Calculated properties

r2SCAN+rVV10 gives the reaction Si-O + HCl → Si-Cl + H-O of one molecule with one Si-O bond in a-SiO2 (in the product state after cleavage of one typical Si–O bond (length 1.62 Å, Si–O–Si angle 140°, Si center bound to 4 O, departing O to 2 Si)) (remark: a learned potential made the glass; the attacked bond doesn't fully break) a distance from the attacked Si to the leaving O of 1.89 Å, a distance from the attacked Si to the molecule's Cl of 2.20 Å, a distance from the molecule's Cl to the transferred H of 3.63 Å and a distance from the leaving O to the transferred H of 0.98 Å.

HSE06 on r2SCAN geometries predicts that a Ga atom (neighbours O at 1.83, 1.86, 1.88 and 1.89 Å; nearest metal Ga at 2.85 Å; 1.79 Å from the defect) at an O vacancy (charge +1; the missing O was bonded to 3 Ga; nearest metals Ga at 1.8 Å, Ga at 1.8 Å, Ga at 1.9 Å, Ga at 3.4 Å and Ga at 3.5 Å) in amorphous Ga2O3 (remark: a learned potential made the glass; this form is never the stable one in HSE06) has a net s spin on the atom (in its PAW sphere) of 0.002 electrons, a net p spin on the atom (in its PAW sphere) of 0.005 electrons and a net d spin on the atom (in its PAW sphere) of 0.006 electrons.

LAK on r2SCAN geometries predicts that a Ga atom (bonded to 4 O; 2.62 Å from the defect) at interstitial H (charge -1; as a hydroxyl; nearest metals Zn at 2.4 Å, Zn at 2.4 Å, Ga at 2.6 Å, In at 2.9 Å and In at 3.5 Å) in amorphous InGaZnO4 of low density (5.24 g/cm³) (remark: such values missed their lab check; a learned potential made the glass; it may ionize in a larger cell; metals trap two of the electrons, and in HSE06 such forms are almost never as stable as charge +1) has a quadrupole coupling C_Q of ⁷¹Ga of 11.3 MHz.

r2SCAN+rVV10 predicts that (001)-oriented polar orthorhombic Hf0.5Zr0.5O2 (space group Pca2_1) between short-circuited carbon-terminated TaC(111) electrodes (8 cation planes thick, ordered alloy, rock-salt TaC strained to fit the film, single domain, polarization counted from cubic fluorite, planes counted from the interface that the polarization points away from) (remark: not checked against measurements; an electrode reconstructed; an interface reacted) has a mean cation Bader charge in cation plane 1 of 2.57 e, a mean cation Bader charge in cation plane 2 of 2.67 e, a mean cation Bader charge in cation plane 3 of 2.67 e, a mean cation Bader charge in cation plane 4 of 2.67 e, a mean cation Bader charge in cation plane 5 of 2.67 e and a mean cation Bader charge in cation plane 6 of 2.67 e.

HSE06 ΔSCF on r2SCAN+rVV10 geometries gives a B atom (bonded to 3 F, and to O of the surface) of intact adsorbed BF3 on hydroxylated (0001) surface of α-Al2O3 with a bridging OH density of 15.3 nm⁻² (adsorbate coverage of 0.73 per nm²) (remark: its lab check passed, but had no case like this) a core-level B 1s binding energy (from the vacuum level of the adsorbate-free surface, calibrated to one measured line) of 198.64 eV.

r2SCAN+rVV10//rev-vdW-DF2 gives the loss of one H atom from adsorbed SiH3I to the Cu(111) surface, leaving SiH2I* and H* (remark: the same calculation in rev-vdW-DF2 missed its lab check) an activation barrier from the adsorbed reactant of 0.01 eV and an energy of the transition state relative to the gas-phase reactant of -1.10 eV.

RPBE//r2SCAN+rVV10 predicts that the removal of one surface atom as ZrF4(g) on initially bare monoclinic ZrO2 (-111) surface after exchanging 5.3 O nm⁻² for 2 F apiece (periodic surface cell, 1.33 nm² in area) (remark: not checked against measurements; an upper bound) has a removal energy (at the easiest site found, with any ligands taken from the surface) of 1.83 eV.

CCSD(T)//PBE0-D3(BJ) gives the gas-phase reaction AlCl3(C2H4) → AlCl3 + C2H4 a bond dissociation enthalpy at 298 K of 49.1 kJ/mol.

rev-vdW-DF2//r2SCAN+rVV10 predicts that the clean C(100)-(2×1) surface of diamond, with symmetric dimers, after uptake of 1.0 O atoms/nm² (periodic surface cell, 1.01 nm² in area) (remark: r2SCAN+rVV10 missed its lab check on level shifts; r2SCAN+rVV10's magnetism here may be an artefact) has a shift of the vacuum level from the unmodified surface (against the potential deep in the slab) of 0.11 eV.

ωB97X-D3(BJ) gives gaseous RhH (name: rhodium monohydride) a Rh-H distance of 1.564 Å.

PBE0-D3(BJ) on r2SCAN+rVV10 geometries predicts that one CO molecule in borophosphosilicate glass (BPSG) with 3 B and 2 P atoms per 14 Si atoms (Si28B6P4O75 cell) (remark: not checked against measurements; the glass is a bond-switching model; in some cells what the saddle joins is unconfirmed, or the top is approximate, as no saddle converged) has a barrier to permeation (highest point of the easiest path through the glass, relative to the free gas, median over 5 cells) of 0.80 eV and a barrier to diffusion (highest point of the easiest path through the glass, relative to the lowest site, median over 5 cells) of 1.03 eV.

detailed balance with unit sticking on RPBE//rev-vdW-DF2 gives Mo/N-terminated β-Mo2N(001) with adsorbed MoO2Cl (remark: the same calculation in rev-vdW-DF2 missed its lab check on binding energies) a log10 of the desorption rate constant in s⁻¹ (200 °C) of -21.0, a log10 of the desorption rate constant in s⁻¹ (300 °C) of -14.0 and a log10 of the desorption rate constant in s⁻¹ (400 °C) of -9.2.

DD-r2SCAN predicts that a S_Si center in c-Si (N↑ − N↓ equivalent to 1 μB at q = +1 and 0 μB at q = 0) (remark: such values missed their lab check) has a vertical emission energy if radiative (electron capture at charge +1) of 0.27 eV, a vertical photoionization energy (electron release from charge 0) of 0.31 eV, a vertical emission energy if radiative (hole capture at charge 0) of 0.84 eV and a vertical photoionization energy (hole release from charge +1) of 0.88 eV.

B3LYP-D4/C-PCM with no outer waters gives the WO3(H2SiO4)²⁻ ion in water solution (distorted trigonal bipyramidal, singlet, ligand bound by 2 O, protonated at O ×2; ligand, in any protonation state: silicate) a O-H bond length of the most positive H of 0.968 Å, a zero-point energy of 118.1 kJ/mol and a coordination number of W of 5.

HSE06 predicts that an adatom of S on the Se face on free-standing monolayer MoSSe (Janus 2H) (remark: not checked against measurements) has a formation energy when neutral (from α-S) of 1.39 eV.

RPBE-D3//r2SCAN+rVV10 predicts that MeOH adsorbed on fluorinated wurtzite ZnO(10-10), with 11.9 F per nm² (molecularly adsorbed at 0.75 per nm²) (remark: not checked against measurements; the surface is metastable, as it has a lower form) has an adsorption energy (negative if bound) of -0.81 eV.